Calculated properties

Calculations on Mn$_{2}$CuAl (space group P4mm) with DFT (r2SCAN) yield a C$_{abs}$/V of a small sphere in water (400–700 nm) of 16 μm²/μm³ and a C$_{abs}$/V of a small sphere in water (700–1350 nm) of 5.9 μm²/μm³.

Calculations on Sc5P4S (space group I4/m) with DFT (r2SCAN) yield a C$_{abs}$/V of a small sphere in water (400–700 nm) of 12 μm²/μm³ and a C$_{abs}$/V of a small sphere in water (700–1350 nm) of 6.7 μm²/μm³.